Compound, Symmetry, System, Functional, Result, expt.
Cd4OS3, "Pmn21, #31", -, r²SCAN+rVV10, volume per atom 22.4 Å³/atom, -
V3Cr2, I4/mmm, (107) surface, r2SCAN, vacuum work function 4.19 eV, -
In24WAs7Te24, "Cm, #8", -, r²SCAN+rVV10, E_form -0.31 eV per atom, -
BaTi4O9, Pmmn, -, HSE06, computed minimum vertical gap between the valence and conduction bands 4.68 eV; computed electronic band gap E_g with SOC included 4.43 eV, band gap = 3.7 eV